Calculated properties

Formula, System, Theory, Remark, per-cell infrared absorption intensity for light polarized normal to the surface [km/mol]
α-cristobalite SiO2(101) slab bearing 4.9 single silanols (≡Si-OH) per square nanometer of surface, "band of the O-H stretch of OH bonded to Zr (the highest in wavenumber of 3 such; one mode per cell) at the reacting site before the step Zr-O-H* + Hf(NMe2)4 → Zr-O-Hf(NMe2)3* + HNMe2 (earlier: ZrCl4 binds at O-H and loses Cl as HCl, then H2O replaces the grafted group's Cl with OH, releasing HCl (three times)), in-plane cell area of 1.6 nm²", DFT (PBEsol), not checked against measurements, 140